vdW-DF-C09 predicts that the Nb-Cr compound Nb8Cr (I4/mmm) has a computed bandgap energy of 0.00 eV.